compound	symmetry	system	theory	remark	result
BN	#216	B-on-N antisite defect, charge 0, spin 1, about Cs symmetry, nucleus: B with 3 N at 1.55 to 1.58 Å and 1 B at 1.59 Å, 1.59 Å from the atom with the most spin	DD-PBE0 on HSE06 geometries	the ground state is unsure	isotropic ¹¹B hyperfine coupling constant -5.88 MHz; dipolar hyperfine coupling T of ¹¹B (A∥ = a$_{iso}$ + 2T) 2.36 MHz; nuclear quadrupole coupling constant of ¹¹B -2.25 MHz; net spin within the atom's Voronoi cell 0.019 electrons
zb-GaN:Mg,Sn with Mg on 8.33% and Sn on 8.33% of cation sites	-	fully relaxed, single Ga$_{40}$Mg$_4$Sn$_4$N$_{48}$ SQS	PBEsol	not checked against measurements	cell parameter a 4.551 Å
Co	#194	interstitial C atom at a prismatic edge dislocation with b = 1/3⟨11-20⟩, Burgers vector b = 1/3⟨11-20⟩, dislocation line ∥ [0001], glide plane (1$\bar{1}$00), defect spacing along the line 8.2 Å	RPBE	the same calculation in r2SCAN missed its lab check in other metals	dislocation binding energy E$_b$ (E$_b$ > 0 means attraction) 0.49 eV
non-crystalline In–Ga–Zn oxide with [In]:[Ga]:[Zn] = 2:3:1	-	O atom (bonded to 1 In and 2 Ga; 3.94 Å from the defect) at an O vacancy (charge +2; the missing O was bonded to 2 In and 2 Zn; nearest metals In at 1.8 Å, Zn at 2.0 Å, Zn at 2.3 Å, In at 3.0 Å and Ga at 3.3 Å)	HSE06 on r²SCAN geometries	such values missed their lab check; a learned potential made the glass; the sign means little, as η is near 1	C_Q(¹⁷O) 4.45 MHz
bixbyite Sc$_2$O$_3$	-	defect pair of a F atom occupying an O lattice site and a Zr atom occupying a Sc lattice site, charge 0, on the Sc site with 6 O at 2.08 to 2.16 Å, atom: Zr with 5 O at 2.05 to 2.24 Å and 1 F at 2.64 Å, part of the defect	r²SCAN ΔSCF	such values missed their lab check, which had only other elements	Zr 3d core-level shift with respect to Zr_Sc in the +1 charge state -1.85 eV; initial-state Zr 3d binding-energy shift with respect to the Zr_Sc defect with charge +1 -1.13 eV; core-hole screening contribution to the Zr 3d binding-energy shift with respect to substitutional Zr_Sc with charge +1 -0.72 eV
W$_2$N	#141	freestanding NW (wire axis ∥ [100], D = 0.8 nm), wire stoichiometry W$_{12}$N$_6$, 18 atoms in the 1D unit cell	PBEsol + non-self-consistent spin-orbit coupling on rescaled r²SCAN geometries	partly reconstructed from the ideal cut	electronic density of states at the Fermi energy, N(E$_F$) 0.639 states/(eV atom)
α-cristobalite SiO$_2$(101) with 4.9 Si–H groups/nm²	-	one impact of a neutral 25 eV Ar atom, target at 0 K, bombarded at normal incidence, line of incidence 0.66 Å from H (0.8 Å above the surface) and 1.16 Å from Si (0.5 Å deep), depth zero at the highest host atom, negative on the vacuum side	r²SCAN molecular dynamics	one trajectory, not a mean	depth of the projectile at t = 1.2 fs -3.71 Å; depth of the projectile at t = 7.1 fs -3.06 Å; depth of the projectile at t = 13 fs -2.42 Å; depth of the projectile at t = 19 fs -1.79 Å; depth of the projectile at t = 26.1 fs -1.14 Å; depth of the projectile at t = 33.5 fs -0.52 Å
uncovered (110) surface of TiO$_2$ with the rutile structure	-	ordered monolayer of the thiol C10H5F17S (R-SH → RS* + H*, R = 1H,1H,2H,2H-perfluorodecyl, H* on a surface anion), 2.09 molecules per square nanometre, with 2 in the computational cell	r²SCAN+rVV10 on rev-vdW-DF2 geometries	this kind of calculation missed its lab check; sensitive to the slab's thickness; such changes were mostly too negative	coating-induced work function change Δφ from the vacuum level shift under flat-band conditions -0.04 eV
Al$_3$Ir	#194	freestanding 1.2 nm (10$\bar{1}$0) film, 10-layer slab, Al-terminated on both sides	RPBE on rescaled r²SCAN geometries	not checked against measurements; partly reconstructed from the ideal cut	per-atom excess energy E$_{exc}$ vs. bulk (0 K, extra atoms vs. Al metal) 0.207 eV atom⁻¹; surface energy per nominal area at 0 K (excess atoms referenced to Al metal) 1.27 J/m2
4H-SiC	#186	defect pair of a Be atom occupying a Si lattice site and a Ti atom occupying a Si lattice site, 4H polytype, charge 0, spin 1, on the hexagonal site of Si and the quasi-cubic site of Si, about Cs symmetry, nucleus: Ti with 4 C at 1.99 to 2.06 Å, part of the defect, 4.33 Å from the atom with the most spin	DD-PBE0 on HSE06 geometries	transition-metal guests' couplings missed their lab check; much of the isotropic part may be the PAW potential's error; the orbital term is left out, and may be large	isotropic hyperfine parameter a for ⁴⁷Ti -2.89 MHz
the reaction SiH3N(CH3)2* → SiH2N(CH3)2* + H* on Si-terminated Mo3Si(110) precovered with 17.7 Mo per nm²	-	1.35 nm² cell	harmonic transition-state theory on optB88-vdW//rev-vdW-DF2	the same calculation in rev-vdW-DF2 missed its lab check on clean surfaces' barriers; it may split as it lands; the saddle is mainly another motion than the bond's breaking; may be too fast, as any rise to the separated fragments isn't counted	log10(k$_f$/s⁻¹) at 200 °C 8.9; log10(k$_f$/s⁻¹) at 300 °C 9.6; log10(k$_f$/s⁻¹) at 400 °C 10.1
hydroxylated m-HfO$_2$($\bar{1}$11) with 2.3 terminal and 2.3 bridging OH groups per nm²	-	band of the bend of OH bonded to two Hf (the higher in wavenumber of 2 such; one mode per cell) at the reacting site before the step OH* + MeSO3H → O3SMe* + H2O, cell area 1.3 nm²	rev-vdW-DF2	not checked against measurements	integrated IR absorption intensity per cell, polarised along the surface normal 0.2 km/mol
β-Si$_3$N$_4$(10$\bar{1}$0) with NH$_2$ and NH coverages of 4.5 and 4.5 nm⁻²	-	etch step (*N)3Si(NH2) + HF(g) + H2O(g) → (*N)3SiF + H2O(g) + NH3(g) (HF replacing NH2, with H2O as the proton's relay), 1.32 nm² surface cell	r²SCAN+rVV10	this method missed its lab check on barriers; a better way to the gas may need less	effective barrier (largest energy rise from an earlier to a later state along the pathway, including desorption) 1.08 eV
gas-phase formation of SiBrCl$_3$ and HCl from SiCl$_4$ and HBr by protonolysis	-	-	ωB97X-D3(BJ)	-	d(Si–Br) of the new bond in the first product 2.18 Å; BO_Mayer(Si–Br) of the new bond in product 1 1.25; Si Hirshfeld charge (first product) 0.32 e; H–Cl internuclear separation for the new bond in the second-listed product 1.28 Å; Mayer bond order (MBO) of the newly formed H–Cl bond in the second product 0.99
(NH$_2$ + H)/Si(100)-(2×1) with one pair on every dimer and all pairs oriented alike along the row	-	band of the Si-N stretch of NH bonded to Mo and Si (mixed with the Mo-N stretch of NH bonded to Mo and Si; the lower in wavenumber of 2 such; one mode per cell) at the reacting site after the step N-H* + MoO2Cl2 → N-MoO2Cl* + HCl, cell area 1.2 nm²	PBEsol	not checked against measurements; the product may have lower forms	integrated IR absorption intensity per cell, polarised along the surface normal 0.0 km/mol
diffusion of the pair of substitutional Nb and a vacancy on Al sites in bulk L12 Al3Sc	-	-	PBEsol	not checked against measurements	migration energy barrier 1.31 eV